Computed values

Within DFT-HSE06, Ru on W's site in WO3 (P21/c) (remark: less sure for a partly filled d or f shell; a charge may not be stable; the host's gap is unsure) is found to have a (+2/+1) CTL above the VBM of 0.72 eV, a (+2/+1) CTL below the CBM of 2.40 eV, a (+1/0) CTL above the VBM of 0.95 eV and a (+1/0) CTL below the CBM of 2.17 eV.
nonpolar Pbcn HfO₂ with cation-site fractions of 12.5% Ta and 3.12% compensating vacancies (fully relaxed, single Hf₂₇Ta₄O₆₄ SQS) was studied in HSE06 on r2SCAN+rVV10 geometries (remark: not checked against measurements), where its ΔE relative to the polar Pca2_1 phase equals -34.3 meV per formula unit.